Simulation summary

MnFe₂Pt₃ [#10] | LDA | electronic DOS in a window of about ±0.2 eV centered on the Fermi energy 0.829 states/eV per atom | spin polarisation of the electronic states near the Fermi level -12.99 % | largest on-site spin moment 3.355 μ_B
CuIn2Sn2 [I4/mmm] | optB88-vdW | electronic DOS in a window of about ±0.2 eV centered on the Fermi energy 0.439 states/eV per atom
HgMgSeTe [#160] | SCAN | electronic DOS in a window of about ±0.2 eV centered on the Fermi energy 0.301 states/eV per atom | Fermi-surface average of vF 4.473 10⁵ m/s
InTe [#225], at a pressure of 2 GPa | PBE+D3(BJ) | electronic DOS in a window of about ±0.2 eV centered on the Fermi energy 0.437 states/eV per atom
Pt2CuAl5 [Pm], +1.5% biaxial strain in the (010) plane | r²SCAN | electronic DOS in a window of about ±0.2 eV centered on the Fermi energy 0.283 states/eV per atom | energy difference ΔE with respect to the unstrained lattice 1.896 meV per atom | mean biaxial stress (tension positive) 1.502 GPa
AlVTe₄, nanosheet, isotropic in-plane strain of -1.6% | GGA-PBEsol | electronic DOS in a window of about ±0.2 eV centered on the Fermi energy 0.565 states/eV per atom | spin polarisation of the electronic states near the Fermi level 52.27 % | largest on-site spin moment 0.979 μ_B | energy difference ΔE with respect to the unstrained lattice 5.229 meV per atom | mean in-plane 2D stress (positive = tensile) -1.283 N/m
SnC [#156] | r²SCAN+rVV10 | electronic DOS in a window of about ±0.2 eV centered on the Fermi energy 0.221 states/eV per atom
Ta₂CrMoP₄ [#6] | r²SCAN (remark: doubtful) | electronic DOS in a window of about ±0.2 eV centered on the Fermi energy 0.526 states/eV per atom
ScNbS₃ [#148] | WC (remark: doubtful) | electronic DOS in a window of about ±0.2 eV centered on the Fermi energy 0.532 states/eV per atom
Cd₂Bi [#191], at the lattice parameters of In₂Bi | LAK (remark: doubtful) | electronic DOS in a window of about ±0.2 eV centered on the Fermi energy 0.574 states/eV per atom
Ta2WGe6 [C222] | rSCAN | electronic DOS in a window of about ±0.2 eV centered on the Fermi energy 0.273 states/eV per atom
Sn3Bi2 [Pn-3m] | GGA-PBE (remark: doubtful: the k-mesh, or the interpolation on it, may be too coarse) | electronic DOS in a window of about ±0.2 eV centered on the Fermi energy 0.325 states/eV per atom
A15 V₃Sn | BLYP | electronic DOS in a window of about ±0.2 eV centered on the Fermi energy 1.510 states/eV per atom
CdSiAs₂ [#156], at a pressure of 2 GPa | PBE+D3(BJ) | electronic DOS in a window of about ±0.2 eV centered on the Fermi energy 0.360 states/eV per atom | Fermi-surface average of vF 4.192 10⁵ m/s
MgLiSn [#216], uniaxially strained by +3% along [111] | GGA-PBEsol | electronic DOS in a window of about ±0.2 eV centered on the Fermi energy 0.436 states/eV per atom | Fermi-surface average of vF 8.174 10⁵ m/s | energy difference ΔE with respect to the unstrained lattice 2.229 meV per atom
ZnCo3C [Pm-3m] | LDA | electronic DOS in a window of about ±0.2 eV centered on the Fermi energy 0.870 states/eV per atom | spin polarisation of the electronic states near the Fermi level -30.27 % | largest on-site spin moment 0.251 μ_B